Computed values

According to DFT (PBEsol), tetragonal barium manganese iron arsenide (BaMnFeAs2) (I-4m2, no. 119) (remark: doubtful) has a c13 of 40.78 GPa, a c33 of 84.00 GPa, a c44 of 42.77 GPa, a maximum spin magnetic moment on a single atom of 2.742 μB, a Poisson's ratio (Hill) of 0.215 and a longitudinal sound velocity v_l (polycrystalline) of 3.931 km/s.

According to DFT (PBEsol), rhombohedral lithium vanadium selenide (LiVSe2) (R3m, no. 160) has a c13 of 33.32 GPa, a c33 of 110.0 GPa, a c44 of 41.05 GPa, a Poisson's ratio (Hill) of 0.217, a longitudinal sound velocity v_l (polycrystalline) of 4.957 km/s and a shear sound speed (polycrystalline) of 2.978 km/s.